Calculated properties

According to PET-OMat-S (machine-learned potential), a (101̄0) slab of IrRu₃ (space group P6₃/mmc, No. 194) (9.3 Å thick film) has an E_surf of 2.9 J m-2.